Computed values

The zinc–zinc complex (Zn_Al–Zn_Al) in sapphire (aluminum oxide) (charge -1, spin 1/2, about C1 symmetry, nucleus: O with 3 Al at 1.83 to 1.96 Å and 1 Zn at 2.14 Å, 2.48 Å from the atom with the most spin) was studied in DD-PBE0 on HSE06 geometries (remark: HSE06, which gave the structure, may spread the hole too far), where its isotropic ¹⁷O hyperfine constant A_iso equals -21.3 MHz, its anisotropic ¹⁷O hyperfine coupling constant b (A∥ = a + 2b) equals -20.7 MHz, its e²qQ/h for ¹⁷O equals 2.17 MHz and its spin-up minus spin-down electron count in the atom's Voronoi cell equals 0.119 electrons.

The niobium–nitrogen complex (Nb_Hf–N_O) in m-hafnia (charge -1, spin 1/2, on the O site with 4 Hf at a mean 2.20 Å, about C1 symmetry, nucleus: O with 3 Hf at 2.13 to 2.25 Å and 1 Nb at 2.17 Å, 2.17 Å from the atom with the most spin) was studied in HSE06, where its isotropic ¹⁷O hyperfine constant A_iso equals 0.24 MHz, its anisotropic ¹⁷O hyperfine coupling constant b (A∥ = a + 2b) equals -2.72 MHz, its spin-up minus spin-down electron count in the atom's Voronoi cell equals 0.022 electrons and its p-orbital spin population in the atom's PAW sphere equals 0.003 electrons.

Within PBEsol on HSE06 geometries, the hydrogen–niobium complex (H_i–Nb_Zr) in baddeleyite (zirconium dioxide) (charge -1, spin 1/2, about C1 symmetry, nucleus: O with 3 Zr at 2.15 to 2.20 Å, 1 H at 2.26 Å and 1 Nb at 2.26 Å, 2.26 Å from the atom with the most spin) is found to have an isotropic ¹⁷O hyperfine constant A_iso of 1.92 MHz, an anisotropic ¹⁷O hyperfine coupling constant b (A∥ = a + 2b) of -1.98 MHz and a spin-up minus spin-down electron count in the atom's Voronoi cell of 0.016 electrons.